HSE06 gives beryllium- and hafnium-codoped wurtzite AlN, with 16.7% and 16.7% of cation sites occupied, respectively (stress-free, one quasi-random Al32Be8Hf8N48 cell, single domain) (remark: not checked against measurements) an elastic constant C11 of 309 GPa, an elastic constant C12 of 137 GPa, an elastic constant C13 of 130 GPa, an elastic constant C33 of 266 GPa and an elastic constant C44 of 111 GPa.
a collision-limit estimate on ωB97M-V//PBE0-D3(BJ) predicts that the gas-phase reaction SiMe3(Me-amd) → SiMe2(Me-amd) + Me (Me-amd: N,N'-dimethylacetamidinato) (remark: not checked against measurements) has a log10 of an upper bound on the high-pressure rate constant in s⁻¹ (200 °C) of -20.6, a log10 of an upper bound on the high-pressure rate constant in s⁻¹ (300 °C) of -13.7 and a log10 of an upper bound on the high-pressure rate constant in s⁻¹ (400 °C) of -8.9.
HSE06 gives interstitial As in Si2CN4 (space group Aea2) (remark: a lower state may be missing; this method missed its lab check on levels) a zero phonon line (hole capture at charge -1) of 2.95 eV, a relaxation energy (hole capture at charge -1) of 1.28 eV, a mean phonon energy (hole capture at charge -1) of 86 meV, a classical barrier to nonradiative capture (hole capture at charge -1) of 0.55 eV, an emission peak if radiative (hole capture at charge -1) of 1.67 eV and an emission width at 300 K (hole capture at charge -1) of 0.81 eV.
HSE06 predicts that LaPdGa6 (space group P4/mmm) (r2SCAN structure) has a product ρλ of resistivity and mean free path (constant mean free path, along a) of 14.6 ×10⁻¹⁶ Ω m², a product ρλ of resistivity and mean free path (constant mean free path, along c) of 35.1 ×10⁻¹⁶ Ω m² and a product ρλ of resistivity and mean free path (constant mean free path, from the conductivity's mean over directions) of 18.2 ×10⁻¹⁶ Ω m².
RPBE predicts that Te segregated at the Σ9 (221)[1-10] symmetric tilt grain boundary in fcc Ag (one solute atom per 0.76 nm²) (remark: only its sign in r2SCAN was checked against measurements) has a Rice-Wang change in the work of separation per solute atom (negative if embrittling) (solute left where the cleavage finds it) of -0.92 eV.
RPBE gives O diffusion along the coincidence interface of Rh(111) with O-terminated α-quartz SiO2(0001) (matched at 13:4 surface cells, rotated by 13.9°, SiO2 strained by -1.5% and -1.5%) (remark: the same calculation in r2SCAN missed its lab check; an idealized interface) a segregation energy from its most stable site in bulk Rh (negative if bound) of -2.10 eV.
r²SCAN+rVV10 predicts that a vacuum-separated HfO2 (210) slab containing 12 cation planes and constructed from the antipolar orthorhombic structure (space group Pbca) (indexed on a 10.0 × 5.2 × 5.0 Å cell, bare) (remark: not checked against measurements) has a mean cation Bader charge in cation layer 1 (counted from the surface, mean of both faces) of 2.57 e, a mean cation Bader charge in cation layer 2 (counted from the surface, mean of both faces) of 2.64 e, a mean cation Bader charge in cation layer 3 (counted from the surface, mean of both faces) of 2.66 e, a mean cation Bader charge in cation layer 4 (counted from the surface, mean of both faces) of 2.66 e, a mean cation Bader charge in cation layer 5 (counted from the surface, mean of both faces) of 2.66 e and a mean cation Bader charge in cation layer 6 (counted from the surface, mean of both faces) of 2.66 e.
PBEsol on rescaled r²SCAN geometries gives a free-standing 0.74 nm thick (111) film of NiAl (space group No. 221) (9 atomic layers, both faces Al-terminated, with 7.1 Cl atoms/nm² adsorbed in an ordered layer on the top face) a density of states at the Fermi level (per atom of the conductor) of 0.556 states/(eV atom).
r²SCAN+rVV10//PBE0-D3(BJ) predicts that the gas-phase reaction SiH3N(C(CH3)(NCH(CH3)2))(CH(CH3)2) → SiHN(C(CH3)(NCH(CH3)2))(CH(CH3)2) + H2 (remark: the same calculation in ωB97M-V missed its lab check on main-group barriers) has an activation enthalpy at 298 K (one step) of 207.1 kJ/mol.
PBEsol predicts that Mo-site Zr (ZrMo) in MoSi2 (space group No. 139) (remark: not checked against measurements) has a formation energy relative to that of Zr's most stable site (extreme Mo-rich limit, where a native defect costs no energy) of 2.66 eV, a formation energy relative to that of Zr's most stable site (extreme Si-rich limit, where a native defect costs no energy) of 0.00 eV and a formation energy relative to that of Zr's most stable site (chemical potentials midway between their two extremes) of 0.00 eV.
LDA gives tetragonal (P42/nmc) ZrO2 with Be on 3.12% of the cation sites and compensating vacancies on 1.56% of the O sites (clamped to the polar phase's (111) plane at +2% biaxial strain, in its own lowest orientation, one quasi-random Zr31BeO63 cell) (remark: not checked against measurements; the tetragonal cell is distorted, and is tetragonal only on average) a shortest edge of the pseudocubic cell of 5.064 Å, a middle edge of the pseudocubic cell of 5.066 Å and a longest edge of the pseudocubic cell of 5.163 Å.
HSE06 on r²SCAN geometries gives an O atom (bonded to 2 In and 1 Zn at 1.95 to 2.06 Å) in amorphous InGaZnO_x (In/Ga/Zn molar ratio 4/2/3) (defect-free, quenched sample 3) (remark: such values missed their lab check; a learned potential made the glass) a quadrupole coupling C_Q of ¹⁷O of 5.50 MHz.
transition-state theory on r²SCAN+rVV10 (no better than guessing on published processes) gives the initial uptake of (cyclopentadienyl)tris(dimethylamido)hafnium after the inhibitor iodoethane (100 Pa; a full layer wherever it stays) on bare Cu(111) versus amorphous HfO2 with 6.7 OH per nm² (precursor at 10 Pa) (remark: this method missed its lab check on sticking probabilities; first steps on ideal surfaces, not a film's selectivity; one patch of a glass that a learned potential made; this approach missed its lab check on selectivity; uptake on HfO2 is rough) a log10 of the uptake rate on Cu(111) over that on HfO2 (350 °C) of 8.5.
transition-state theory on optB88-vdW//r²SCAN+rVV10 predicts that triethylaluminium adsorbed on a full inhibitor layer of (dimethylamino)trimethylsilane (bound by SiMe3(NMe2) + H* → SiC3H9* + C2H7N; 2.8 per nm²) on a-SiO2 with an OH site density of 4.1 sites/nm² (1.45 nm² cell, gas at 10 Pa) (remark: not checked against measurements; one patch of a glass that a learned potential made; the slab has a lower form; with estimated vibrations) has a log10 of the equilibrium fractional coverage by the intact molecule, ignoring reactions (250 °C) of -5.9.
LAK on r²SCAN geometries predicts that an O atom (bonded to 1 In and 2 Ga at 1.81 to 2.12 Å) in amorphous InGaZnO_x (In/Ga/Zn molar ratio 2/1/1) (defect-free, quenched sample 1) (remark: such values missed their lab check; a learned potential made the glass) has a quadrupole coupling C_Q of ¹⁷O of 4.80 MHz.
r2SCAN gives Ti segregated at the Σ9 (114)[1-10] symmetric tilt grain boundary in fcc Cu (one solute atom per 1.08 nm²) (remark: only its sign was checked against measurements) a Rice-Wang change in the work of separation per solute atom (negative if embrittling) (solute at its most stable site on either fracture surface) of 0.25 eV and a change in the work of separation per area (solute at its most stable site on either fracture surface) of 0.04 J/m².
rev-vdW-DF2 predicts that an ordered monolayer of the carboxylic acid C9H18O2 (R-COOH → RCOO* + ½ H2, R = octyl) on unmodified TiN (100) surface (remark: not checked against measurements; a small difference, which magnifies errors) has a reaction energy per added molecule (on going from 3.20 to 3.74 per nm², negative if favourable) of -3.6 eV and a reaction energy per added molecule (on going from 3.74 to 4.48 per nm², negative if favourable) of -3.0 eV.
CCSD(T)//ωB97X-D3(BJ) gives the gas-phase dissociative electron attachment e⁻ + GaH2(NMe3) → GaH(NMe3) + H⁻ (remark: not checked against measurements) a thermochemical threshold energy at 0 K of 1.30 eV.
PBEsol predicts that polar orthorhombic (Pca21) ZrO2 with Co on 6.25% of the cation sites and compensating vacancies on 3.12% of the O sites (stress-free, one quasi-random Zr30Co2O62 cell, uniform polarization reversal with the polar and spacer layers swapping roles) (remark: the same calculation in r2SCAN+rVV10 missed its lab check; real films switch at far lower fields) has an intrinsic coercive field from the path's steepest slope (forward) of 8.4 MV/cm and an intrinsic coercive field from the path's steepest slope (backward) of 3.4 MV/cm.
RPBE on r²SCAN+rVV10 geometries predicts that Ir on free-standing divacancy graphene (remark: the same calculation in r2SCAN+rVV10 missed its lab check) has a binding energy (at its deepest site, against the free atom, positive if bound) of 7.09 eV, an energy relative to the free atom (at the transition state for passing through) of -6.13 eV, an energy relative to an adatom on the pristine sheet (at its deepest site) of -6.44 eV and an energy relative to an adatom on the pristine sheet (at the transition state for passing through) of -5.48 eV.
ωB97M-V//r²SCAN+rVV10 gives CH2F2 adsorbed on bare α-Al2O3(0001) (coverage 0.73 per nm², intact) (remark: not checked against measurements) an adsorption energy (negative if bound) of -0.93 eV.
RPBE gives boron interstitial at the coincident-site interface joining the tetragonal polymorph of MoSi2(110) to the N-terminated TiN(111) face (one solute atom per 0.71 nm², matched at 4:9 surface cells, rotated by 0.1°, TiN strained by 0.9% and 0.6%) (remark: not checked against measurements; an idealized interface, with no sites tried inside the TiN) a segregation energy from an interstitial site in bulk MoSi2 (negative if bound) (most stable site) of -2.79 eV.
PBE0-D3(BJ)/SMD//B3LYP-D4 with no outer waters and a literature proton hydration energy gives the aqueous equilibrium [Zn(C6H6O7)(H2O)3] ⇌ [Zn(C6H5O7)(H2O)3]⁻ + H⁺ (ligand, in any protonation state: citrate) (remark: the same calculation in ωB97M-V/SMD missed its lab check; the method's mean absolute error on like measurements is 4.1 log units) a pKa at 25 °C of 3.6.
r²SCAN + Boltzmann transport predicts that Ti3B4 (space group No. 71) (remark: this method missed its lab check) has a phonon-limited resistivity at 295 K (along a) of 8.24 μΩ cm, a phonon-limited resistivity at 295 K (along b) of 16.6 μΩ cm, a phonon-limited resistivity at 295 K (along c) of 18.6 μΩ cm and a phonon-limited resistivity at 295 K (averaged over directions) of 12.8 μΩ cm.
r²SCAN-D4//PBE0-D3(BJ) predicts that the gas-phase reaction SiMe(NMe2)3 + H2O → Si(NMe2)3(OH) + CH4 has a reaction enthalpy at 298 K of -119.9 kJ/mol.
LAK on r²SCAN geometries gives an O atom (bonded to 2 In and 2 Zn at 2.00 to 2.27 Å) in amorphous InGaZnO_x (In/Ga/Zn molar ratio 1/3/6) (defect-free, quenched sample 2) (remark: such values missed their lab check; a learned potential made the glass; the sign means little, as η is near 1) a quadrupole coupling C_Q of ¹⁷O of 1.86 MHz.
r2SCAN predicts that an ordered alloy with Sc on 1 of 2 Ga sites in GaN (space group P63mc) (wurtzite structure, neutral GaScN2 cell of symmetry P3m1, Sc fills whole (0001) planes, in shear on (10-10) along [-12-10], other stresses relaxed) has a distance between the Ga-N neighbours that the load stretches most (at 0% shear strain) of 2.020 Å, a distance between the Ga-N neighbours that the load stretches most (at 1.4% shear strain) of 2.027 Å, a distance between the Ga-N neighbours that the load stretches most (at 3.5% shear strain) of 2.035 Å, a distance between the Ga-N neighbours that the load stretches most (at 7% shear strain) of 2.050 Å, a distance between the Ga-N neighbours that the load stretches most (at 10.5% shear strain) of 2.064 Å and a distance between the Ga-N neighbours that the load stretches most (at 14% shear strain) of 2.078 Å.
RPBE predicts that coherently strained Al on Ag(111) (remark: the same calculation in r2SCAN+rVV10 missed its lab check on wetting) has an energy per atom to add monolayer 1 from the unstrained bulk metal (negative if it wets) of 0.07 eV, an energy per atom to add monolayer 2 from the unstrained bulk metal of -0.05 eV, an energy per atom to add monolayer 3 from the unstrained bulk metal of 0.02 eV, a change in surface energy from the first monolayer, against the bulk metal of 0.14 J/m², a binding energy per atom of the first monolayer against free atoms (positive if bound) of 3.09 eV and an energy per atom to bury the first monolayer under the substrate's top layer of -0.16 eV.
r²SCAN on HSE06 geometries predicts that a C–C defect pair (C_i–C_i) in diamond (C) (charge +1, spin 1/2, about C2h symmetry, nucleus: C with 3 C at 1.33 to 1.35 Å, part of the defect and with the most spin, mean of 2 alike) has a net spin on the atom (in its Voronoi cell) of 0.303 electrons.
r2SCAN predicts that wurtzite-type AlN containing Si at 18.8% of cation sites and charge-balancing cation vacancies at 6.25% of cation sites (stress-free, one quasi-random Al36Si9N48 cell) (remark: not checked against measurements) has a lattice constant a of 3.079 Å and a lattice constant c of 4.948 Å.
r²SCAN+rVV10 predicts that Pca2₁ ZrO2 with 9.38% Mn on cation sites, compensated by vacancies on 4.69% of O sites (stress-free, one quasi-random Zr29Mn3O61 cell) (remark: not checked against measurements; a more distorted form of the stress-free polar phase is lower) has a Hill bulk modulus of 186 GPa and a Hill shear modulus of 84 GPa.
LC-ωPBE-D3(BJ)/SMD//B3LYP-D4 predicts that the aqueous cleavage of the Si-O bond of Si(OH)3-OH by HF2⁻ with NH4⁺ (3 further explicit waters, etchant at 1 mol/L, its parts already together, associative path) (remark: this method missed its lab check; the change with temperature is unreliable) has a log10 of the Eyring rate per bond in s⁻¹ (80 °C, 1 mol/L of preassociated etchant) of 3.8.